| formula | symmetry | case | method | cell volume per atom [Å³/atom] |
|---|---|---|---|---|
| RuPt2Ni2Ga5 | P4mm | at 6 GPa | DFT-PBEsol | 13 |
| Al₂CoMnPd₂Ti₂ | No. 115 | - | PET-OMat-S (machine-learned potential) | 14 |
| IN₃O₃Ru | No. 186 | - | rVV10 | 20 |
| In₅PRu₆ | No. 71 | - | DFT-PBEsol | 16 |